Mg on the Ni site at the (110) twin boundary in MnP-type NiSi, 1.47 solute atoms per nm² by DFT (r2SCAN) (remark: not checked against measurements) -> segregation energy from the same sort of site in bulk NiSi (negative if bound) (most stable site) -0.86 eV